Computed values

According to G0W0 from r²SCAN, Zr3O3N2 [Cmcm] (start: r²SCAN) has a min. Eg^dir (G0W0, r2SCAN start) of 4.53 eV and a r2SCAN-based G0W0 direct–fundamental gap difference of 0.18 eV.
In the lab, Mg2Ge (Fm-3m) shows a smallest direct gap of 1.64 eV (antifluorite, E0 transition at k = 0, tentative assignment, electroreflectance). According to G0W0 from r²SCAN, antifluorite Mg2Ge [Fm-3m] (start: r²SCAN) has a min. Eg^dir (G0W0, r2SCAN start) of 1.92 eV and a r2SCAN-based G0W0 direct–fundamental gap difference of 1.17 eV.